DFT results

- GdCu$_{2}$Si$_{2}$ (1 0 1) surface [#139], terminated by half a plane of Gd over Cu: r²SCAN work function 3.18 eV
- La3NiSi3 [Imm2], (101) surface, ending in Si over La, Si, La and Si: r²SCAN work function 3.52 eV
- MgMnV(PO$_{4}$)$_{2}$F$_{2}$ (0 1 $\bar{1}$) surface [#2], terminated by O over P: r²SCAN work function 6.80 eV
- Cu$_{6}$MgO$_{8}$ (3 3 1) surface [#225], terminated by 2 O over Cu$_{3}$MgO$_{2}$: r²SCAN work function 5.98 eV
- V$_{5}$MoFe$_{2}$ (1 0 1) surface [#139], terminated by V$_{2}$MoFe over V$_{3}$Fe: r²SCAN work function 4.49 eV
- Pd$_{2}$HfIn (1 1 1) surface [#225], terminated by Pd over Hf: r²SCAN work function 4.33 eV
- CdSnSbAs (1 1 0) surface [#9], terminated by Cd over As: r2SCAN+rVV10 work function 4.88 eV
- Hf$_{4}$C$_{3}$O (0 1 0) surface [#65], terminated by Hf$_{2}$CO over Hf$_{2}$C$_{2}$: r²SCAN work function 2.30 eV
- CaNiSi$_{2}$ (1 1 0) surface [#63], terminated by Ca over Si: r²SCAN work function 3.03 eV
- europium-intercalated graphite (EuC$_{6}$), (0001) face, terminated by 6 C over Eu: r²SCAN work function 3.61 eV
- Mn$_{4}$Co$_{3}$ (3$\bar{2}$$\bar{1}$2) surface [#148], terminated by Mn$_{4}$Co$_{3}$ over Mn$_{4}$Co$_{3}$: r²SCAN work function 4.51 eV
- La$_{4}$Ni$_{2}$Zn$_{3}$ (1 0 0) surface [#10], terminated by half a plane of Zn over La: r²SCAN work function 2.67 eV
- YRhIr (0 1 1) surface [#74], terminated by Rh over Y: r²SCAN work function 3.19 eV
- FeN [F-43m], (331) surface, ending in N over Fe: r²SCAN work function 5.11 eV
- Ba2BiInO6 [Fm-3m], (100) surface, ending in Ba2O2 over BiInO4: r²SCAN work function 3.92 eV
- Y$_{3}$ZrZn$_{4}$ (2 0 1) surface [#123], terminated by Y over Zn and Zr: r²SCAN work function 3.61 eV
- Tb2Cu2In [P4/mbm], (201) surface, ending in Cu over Tb: r²SCAN work function 3.46 eV
- Ti$_{4}$AlC$_{3}$ (10$\bar{1}$1) surface [#194], terminated by Al over Ti, Ti, C, TiC, Al, C, Ti, Ti, Ti (out of TiC), Ti, C, C, C and TiC: r²SCAN work function 3.96 eV
- SrMnNiP$_{2}$ (1 0 1) surface [#119], terminated by P over Ni: r²SCAN work function 4.51 eV
- Hf$_{2}$CN (10$\bar{1}$1) surface [#166], terminated by Hf over C: r²SCAN work function 3.29 eV
- cesium tetrachlorochromate(II) [#139], (0 0 1) face, terminated by CsCl over CrCl$_{2}$: r2SCAN+rVV10 work function 2.54 eV
- PrCo₂P₂(101) slab [I4/mmm, No. 139], terminated by P over Co: r²SCAN work function 4.67 eV
- MnNi$_{4}$ (1 0 1) surface [#87], terminated by Mn over Ni: r²SCAN work function 3.77 eV
- Ca$_{3}$Ga$_{4}$ (1 0 3) surface [#71], terminated by Ca over Ga: r²SCAN work function 2.90 eV